DFT results

* a-Al2O3 (7.2 F/nm²), surface Al atom (bonded to F and 4 O, and to Cl of the adsorbate; 1.8 Å below the adsorbate-free surface's top heavy atom) beside intact adsorbed SiMe3Cl, areal coverage of 0.90 per square nanometer: HSE06 ΔSCF on r²SCAN+rVV10 geometries (remark: its lab check passed, but had no case like this; one small patch, and a learned potential made the glass; the surface is metastable, as it has a lower form; its calibration, in a metal, may not carry over) E_B(Al 2p3/2) (adsorbate-free surface E_vac = 0, calibrated to one experimental line) 81.87 eV